- K3Na6SbAs2O12 (I222), in the Rb3Na6SbAs2O12 lattice: PBEsol computed electronic band gap 2.86 eV